{"compound": "AlAuZr", "space_group": "P63/mmc", "system": "uniaxial strain ∥ [11-20]: -3%", "method": "HSE06", "average volume per atom [Å^3/atom]": 18.2}
{"compound": "AlGa7N5As3", "space_group": "P3m1", "method": "HSE06", "average volume per atom [Å^3/atom]": 15.0}
{"compound": "Ba2SeS2", "space_group": "C2/m", "method": "LDA", "average volume per atom [Å^3/atom]": 29.0}
{"compound": "MoSe2", "space_group": "P42/mnm", "method": "WC", "average volume per atom [Å^3/atom]": 20.9}